formula; case; functional; remark; valence band maximum below the vacuum level [eV]
MoTe2; two-dimensional structure, bilayer, parallel stacking, Te above a hollow site; DFT (r2SCAN); doubtful; 4.96